Calculated properties

Within transition-state theory on rev-vdW-DF2//r2SCAN+rVV10, the reaction Ru(chd)(CO)2* + H2 → RuH(CO)2(chd·H)* (and then RuC8H10O2 leaves to the gas) on amorphous Si3N4 with 4.3 NH2 and 4.3 NH per nm², carrying the product of Ru(chd)(CO)3 → Ru(chd)(CO)2* + CO (A = 1.16 nm², P = 10 Pa) (remark: not checked against measurements; an upper limit; its edge-sharing tetrahedra may be unusually reactive; one patch of a glass that a learned potential made; the slab has a lower form) is found to have a log10 of the site-normalized net reaction rate in s⁻¹ at 150 °C, with competing channels neglected of -5.1, a log10 of the site-normalized net reaction rate in s⁻¹ at 250 °C, with competing channels neglected of -3.4, a log10 of the site-normalized net reaction rate in s⁻¹ at 350 °C, with competing channels neglected of -2.2 and a log10 of the site-normalized net reaction rate in s⁻¹ at 450 °C, with competing channels neglected of -1.4. The reaction Si-H* + SiMe3(NMe2) → Si-NMe2* + SiHMe3 (SiMe3(NMe2) = (dimethylamino)trimethylsilane) on low-cristobalite SiO2(101) carrying 4.9 Si-H moieties per nm² (A = 1.63 nm², P = 10 Pa) was studied in transition-state theory on ωB97M-V//r2SCAN+rVV10 (remark: r2SCAN+rVV10 missed its lab check on sticking probabilities), where its log10 of the site-normalized net reaction rate in s⁻¹ at 150 °C, with competing channels neglected equals -16.0, its log10 of the site-normalized net reaction rate in s⁻¹ at 250 °C, with competing channels neglected equals -13.5, its log10 of the site-normalized net reaction rate in s⁻¹ at 350 °C, with competing channels neglected equals -11.8 and its log10 of the site-normalized net reaction rate in s⁻¹ at 450 °C, with competing channels neglected equals -10.5. Within transition-state theory on r2SCAN+rVV10, the reaction RuO4 → RuO3* + O* at a full inhibitor layer of 1-hexyne (bound by BuCCH → C6H9* + ½ H2; 6.1 per nm²) on pristine Cu(111) (A = 1.48 nm², P = 10 Pa) (remark: not checked against measurements; each molecule is taken to wait as the bound ion; from a constrained structure, not a true saddle; the adsorbed precursor is ionized, so this holds only at about one per cell; the inhibitors move aside, over an unknown barrier; the rate leaves out the wait in a deeper state, so may be far too fast; the top may be a constrained point on the way into the layer; with estimated vibrations) is found to have a log10 of the site-normalized net reaction rate in s⁻¹ at 150 °C, with competing channels neglected of -1.0, a log10 of the site-normalized net reaction rate in s⁻¹ at 250 °C, with competing channels neglected of -0.2 and a log10 of the site-normalized net reaction rate in s⁻¹ at 350 °C, with competing channels neglected of 0.0. Within transition-state theory on rev-vdW-DF2//r2SCAN+rVV10, the reaction Hf(NMe2)4 → C8H23HfN4* + H* (by C-H scission; Hf(NMe2)4 = tetrakis(dimethylamido)hafnium) at a full inhibitor layer of methoxytrimethylsilane (bound by SiMe3(OMe) → SiC4H11O* + ½ H2; 2.5 per nm²) on pristine Ru(0001) (A = 1.57 nm², P = 10 Pa) (remark: not checked against measurements; assumes that the H is carried off; with estimated vibrations) is found to have a log10 of the site-normalized net reaction rate in s⁻¹ at 150 °C, with competing channels neglected of -10.8, a log10 of the site-normalized net reaction rate in s⁻¹ at 250 °C, with competing channels neglected of -10.0 and a log10 of the site-normalized net reaction rate in s⁻¹ at 350 °C, with competing channels neglected of -9.4. The reaction O-H* + Hf(MeCp)2Me(OMe) → O-Hf(MeCp)2(OMe)* + CH4 (Hf(MeCp)2Me(OMe) = methoxo(methyl)bis(methylcyclopentadienyl)hafnium) at a full inhibitor layer of acetylacetone (enol) (bound by Hacac + OH* → C5H7O2* + H2O; 3.3 per nm²), less one molecule per cell, on a-HfO2 (6.7 OH/nm²) (A = 1.19 nm², P = 10 Pa) was studied in transition-state theory on rev-vdW-DF2//r2SCAN+rVV10 (remark: not checked against measurements; an unconfirmed saddle; one patch of a glass that a learned potential made; the separated products may be too high; with estimated vibrations), where its log10 of the site-normalized net reaction rate in s⁻¹ at 150 °C, with competing channels neglected equals -19.0, its log10 of the site-normalized net reaction rate in s⁻¹ at 250 °C, with competing channels neglected equals -16.3 and its log10 of the site-normalized net reaction rate in s⁻¹ at 350 °C, with competing channels neglected equals -14.4. Within transition-state theory on rev-vdW-DF2//r2SCAN+rVV10, the reaction HfCl4 → HfCl4* (between the inhibitors) at a full inhibitor layer of butyl(dimethylamino)dimethylsilane (bound by SiMe2(nBu)(NMe2) → SiC8H20N* + ½ H2; 2.0 per nm²), less one molecule per cell, on pristine W(110) (A = 1.48 nm², P = 10 Pa) (remark: not checked against measurements; from a constrained structure, not a true saddle; the top may be a constrained point on the way into the layer; with estimated vibrations) is found to have a log10 of the site-normalized net reaction rate in s⁻¹ at 150 °C, with competing channels neglected of 2.4, a log10 of the site-normalized net reaction rate in s⁻¹ at 250 °C, with competing channels neglected of 1.8 and a log10 of the site-normalized net reaction rate in s⁻¹ at 350 °C, with competing channels neglected of 1.4. The reaction [C11H19O2]* + MoO2Cl2 → Cl* + [C11H19O2]MoO2Cl* at a full inhibitor layer of 2,2,6,6-tetramethyl-3,5-heptanedione (enol) (bound by Hthd + OH* → C11H19O2* + H2O; 1.8 per nm²), less one molecule per cell, on a-Al2O3 (7.2 OH/nm²) (A = 1.11 nm², P = 10 Pa) was studied in transition-state theory on HSE06-D3(BJ)//r2SCAN+rVV10 (remark: not checked against measurements; in the adsorbed product the ligand only bridges to the surface; one patch of a glass that a learned potential made; the product can fall back, so it assumes a further step that takes 1 s; the slab has a lower form; with estimated vibrations), where its log10 of the site-normalized net reaction rate in s⁻¹ at 250 °C, with competing channels neglected equals -6.5, its log10 of the site-normalized net reaction rate in s⁻¹ at 400 °C, with competing channels neglected equals -5.4 and its log10 of the site-normalized net reaction rate in s⁻¹ at 550 °C, with competing channels neglected equals -6.7. Within transition-state theory on r2SCAN+rVV10, the reaction MoO2Cl2 → MoO2Cl* + Cl* at a full inhibitor layer of pyrrole (bound by pyrrole → C4H4N* + ½ H2; 4.6 per nm²) on pristine Mo(110) (A = 1.54 nm², P = 10 Pa) (remark: not checked against measurements; from a constrained structure, not a true saddle; other bonds change too; the adsorbed precursor is ionized, so this holds only at about one per cell; the inhibitors move aside, over an unknown barrier; the product can fall back, so it assumes a further step that takes 1 s; the top may be a constrained point on the way into the layer; with estimated vibrations) is found to have a log10 of the site-normalized net reaction rate in s⁻¹ at 250 °C, with competing channels neglected of -1.9, a log10 of the site-normalized net reaction rate in s⁻¹ at 400 °C, with competing channels neglected of -4.7 and a log10 of the site-normalized net reaction rate in s⁻¹ at 550 °C, with competing channels neglected of -6.4. Within transition-state theory on optB88-vdW//r2SCAN+rVV10, the reaction [C2H3O2]* + TiCl4 → Cl* + [C2H3O2]TiCl3* at a full inhibitor layer of acetic acid (bound by AcOH → C2H3O2* + ½ H2; 5.6 per nm²) on bare TiN(100) (1.78 nm² cell, gas at 10 Pa) (remark: not checked against measurements; an unconfirmed saddle; the adsorbed precursor is ionized, so this holds only at about one per cell; the product can fall back, so it assumes a further step that takes 1 s; with estimated vibrations) is found to have a log10 of the site-normalized net reaction rate in s⁻¹ at 150 °C, with competing channels neglected of -10.6, a log10 of the site-normalized net reaction rate in s⁻¹ at 250 °C, with competing channels neglected of -11.3 and a log10 of the site-normalized net reaction rate in s⁻¹ at 350 °C, with competing channels neglected of -11.7. Within transition-state theory on rev-vdW-DF2//r2SCAN+rVV10, the reaction [C2H3O2]* + MoCl5 → Cl* + [C2H3O2]MoCl4* at a full inhibitor layer of acetic acid (bound by AcOH + OH* → C2H3O2* + H2O; 4.5 per nm²), less one molecule per cell, on hydroxylated m-ZrO2(-111), bridging OH coverage 4.5 nm⁻² (A = 1.33 nm², P = 10 Pa) (remark: not checked against measurements; from a constrained structure, not a true saddle; in the adsorbed product the ligand only bridges to the surface; the product can fall back, so it assumes a further step that takes 1 s; the true top may be higher; with estimated vibrations) is found to have a log10 of the site-normalized net reaction rate in s⁻¹ at 250 °C, with competing channels neglected of -5.9, a log10 of the site-normalized net reaction rate in s⁻¹ at 400 °C, with competing channels neglected of -7.7 and a log10 of the site-normalized net reaction rate in s⁻¹ at 550 °C, with competing channels neglected of -8.8.